Calculated properties

| compound | system | theory | result |
|---|---|---|---|
| first transition state in the aqueous cleavage of the Si-H bond of Si(OSiH3)2(SiH3)-H (a cluster model of silicon's native oxide) by HF2⁻ with NH4⁺ | 3 further explicit waters, etchant at 1 mol/L, its parts already together, associative path; at this point: Si-F forms | B3LYP-D4/C-PCM | Si–H_LG distance (LG: leaving group) 1.476 Å; imaginary-mode frequency ν_i (magnitude) 60 cm-1; length of the forming Si–F bond 2.118 Å; entering group–reaction centre–leaving group angle 80 degrees |
| gas-phase ligand-exchange reaction SiF4 + SiH2Cl2 → SiHF3 + SiHCl2F | - | ωB97X-D3(BJ) | length of the newly formed Si–H bond in the first product 1.46 Å; Mayer's bond order for the new silicon-hydrogen bond in the first-listed product 0.97; Hirshfeld charge of Si in the first product 0.61 e; new Si–F bond length in the second product 1.59 Å; second-product Mayer bond order for the newly created Si–F bond 1.15; Hirshfeld charge at the Si center of the second product 0.43 e |
| the gas-phase oxidative addition Ru(cod)(CO)2 + SiH4 → RuH(SiH3)(cod)(CO)2 | cod: 1,5-cyclooctadiene | ωB97X-D3(BJ) | Si–H distance in the product (broken bond) 2.37 Å; MBO(Si···H) for the cleaved bond in the product 0.12 |
| transition state in the aqueous oxidation of the Si-H bond of SiH-H on an edge of a ten-atom cage cut from silicon and capped with H, as on a (100) face (a cluster model of silicon) by peracetic acid with HF | 3 further explicit waters, etchant at 1 mol/L, its parts already together, one-step oxidation; at this point: Si-O forms, H-O forms, Si-H breaks, O-O breaks and 4 H transfers | B3LYP-D4/C-PCM | Si–H_LG distance (LG: leaving group) 1.564 Å; imaginary-mode frequency ν_i (magnitude) 588 cm-1; length of the forming Si–O bond 1.825 Å; entering group–reaction centre–leaving group angle 62 degrees |
| gas-phase oxidative addition of SiHCl3 to PtCl2(CO)2 to form PtH(SiCl3)Cl2(CO)2 | - | ωB97X-D3(BJ) | Si–H distance in the product (broken bond) 2.64 Å; MBO(Si···H) for the cleaved bond in the product 0.05; length of the newly formed Pt–Si bond in the product 2.33 Å; Mayer bond order between the newly bonded Pt and Si atoms in the product 0.78; length of the newly formed Pt–H bond in the product 1.55 Å; Mayer bond order between the newly bonded Pt and H atoms in the product 0.80 |
| first transition state in the aqueous cleavage of the Si-H bond of SiH2(GeH3)-H (a cluster model of SiGe) by HF2⁻ with NH4⁺ | 3 further explicit waters, etchant at 1 mol/L, its parts already together, associative path; at this point: Si-F forms and 2 H transfers | B3LYP-D4/C-PCM | Si–H_LG distance (LG: leaving group) 1.481 Å; imaginary-mode frequency ν_i (magnitude) 157 cm-1; length of the forming Si–F bond 2.165 Å; entering group–reaction centre–leaving group angle 81 degrees |
| reactant complex of the gas-phase oxidative addition Rh(acac) + SiHCl3 → RhH(SiCl3)(acac) | triplet; acac: acetylacetonate | ωB97X-D3(BJ) | Si-H bond length (bond that breaks during the reaction) 1.46 Å; Mayer bond order of the reaction's scissile Si–H bond 0.95; Rh–Si separation for the bond created by the reaction 2.31 Å; Rh-Si MBO (bond formed on reaction) 0.71; Rh–H separation for the bond created by the reaction 3.28 Å; Rh-H MBO (bond formed on reaction) 0.00 |